Calculated properties

| crystal | system | functional | remark | result |
|---|---|---|---|---|
| amorphous InGaZnO4 of low density (4.75 g/cm³) | O atom (bonded to 1 In, 1 Ga and 1 Zn; 3.80 Å from the defect) at interstitial H (charge -1; as a hydroxyl; nearest metals Ga at 2.4 Å, In at 2.5 Å, In at 2.6 Å, In at 2.8 Å and Ga at 3.0 Å) | DFT (r2SCAN) | not checked against measurements; a learned potential made the glass; it may ionize in a larger cell; metals trap two of the electrons, and in HSE06 such forms are almost never as stable as charge +1; without the cell's charged background, about 0.2 eV higher per unit of positive charge; with the core hole its sign may differ | initial-state O 1s binding-energy shift (relative to its element's mean in the defect-free film) -0.96 eV; initial-state O 1s binding-energy shift (relative to the same atom without the defect) -0.92 eV |
| charge-compensated La/Gd co-doped polar orthorhombic HfO2 (Pca2_1) with La on 6.25% and Gd on 6.25% of cation sites and vacancies on 3.12% of O sites | fully relaxed, one Hf28La2Gd2O62 SQS, uniform switching through the tetragonal P4_2/nmc structure | HSE06 on r2SCAN+rVV10 geometries | includes an atom's hop to another site; 4f levels left out | calculated band gap (at the transition state) 5.51 eV |